Simulation summary

ScMnPb (P4/nmm) (on the lattice of ScMnGe) was studied in DFT-r2SCAN, where its density of states within about 0.2 eV of the Fermi level equals 0.566 states/eV per atom, its spin polarisation near the Fermi level equals -43.63 % and its largest spin moment on one atom equals 3.773 μB.
Within vdW-DF-cx, MoZr2Si2 (P4/mbm, #127) is found to have a density of states within about 0.2 eV of the Fermi level of 0.373 states/eV per atom.
NaVCoP2 (I-4m2) was studied in MS-B86bl, where its density of states within about 0.2 eV of the Fermi level equals 0.500 states/eV per atom, its spin polarisation near the Fermi level equals 3.42 % and its largest spin moment on one atom equals 0.950 μB.
FeCaGe2 (Cmcm, #63) was studied in DFT-PBEsol, where its density of states within about 0.2 eV of the Fermi level equals 0.819 states/eV per atom and its largest spin moment on one atom equals 1.272 μB.